a-GaZnO (Ga:Zn = 2:1), O atom (bonded to 3 Ga; 3.24 Å from the defect) at an O vacancy (charge +2; the missing O was bonded to 2 Ga and 1 Zn; nearest metals Zn at 1.9 Å, Ga at 2.5 Å, Ga at 2.8 Å, Ga at 2.8 Å and Ga at 3.2 Å) / LAK on r2SCAN geometries (remark: such values missed their lab check; a learned potential made the glass) / C_Q(¹⁷O): 4.88 MHz
substitutional Rh at the Ti site 5.1 Å below the Si/Ti-terminated Ti₅Si₃(0001) surface / rev-vdW-DF2 / height of the rhodium atom over the uppermost atoms of the pristine surface: -5.10 Å / shift of Rh from its lattice site: 0.19 Å / Rh–Si nearest-neighbour distance: 2.50 Å / Rh–Ti nearest-neighbour distance: 3.03 Å / net charge on rhodium (Bader partitioning): -0.95 e / Δr_max (host atoms): 0.12 Å